formula, symmetry, system, functional, remark, isotropic ¹¹⁵In hyperfine coupling a [MHz], axial ¹¹⁵In hyperfine coupling b (A∥ = a + 2b) [MHz]
bixbyite In2O3, "Ia-3, cubic", "Be dopant on an In site, charge +1, spin 1, on the In site with 6 O at a mean 2.19 Å, about C1 symmetry, nucleus: In with 6 O at 2.14 to 2.32 Å, 2.24 Å from the atom with the most spin", PBEsol on HSE06 geometries, "a lower, rearranged state exists; the isotropic part lacks core polarization", -41.5, -0.81
zinc-blende InP, F-43m, "O on P's site next to Si on In's site, charge +1, spin 1/2, about Cs symmetry, nucleus: In with 4 P at 2.55 to 2.58 Å, 4.17 Å from the atom with the most spin, mean of 2 alike", HSE06, this charge is never the stable one; the isotropic part lacks core polarization, 55.5, 3.58
beta-Ga2O3, "C2/m, monoclinic", "Be dopant on a Ga site paired with an In dopant on a Ga site, charge 0, spin 1/2, on the Ga site with 4 O at a mean 1.84 Å and the Ga site with 6 O at a mean 2.00 Å, about C1 symmetry, nucleus: In with 6 O at 2.06 to 2.22 Å, part of the defect, 2.22 Å from the atom with the most spin", DD-PBE0 on HSE06 geometries, the isotropic part lacks core polarization, -75.1, -3.01
InGaZnO4, P2/m, "interstitial N, Ga and Zn ordered in rows, charge 0, spin 1/2, about Cs symmetry, nucleus: In with 6 O at 2.11 to 2.26 Å, 2.93 Å from the atom with the most spin, mean of 2 alike", HSE06, the isotropic part lacks core polarization, 127, 7.99
cassiterite (SnO2), -, "In dopant on a Sn site paired with an In dopant on a Sn site, charge +1, spin 3/2, about C1 symmetry, nucleus: In with 6 O at 2.06 to 2.29 Å, part of the defect, 2.22 Å from the atom with the most spin", DD-PBE0 on HSE06 geometries, "a lower, rearranged state exists; a state with opposed spins is lower; the ground state is unsure; the isotropic part lacks core polarization", -39.1, -0.62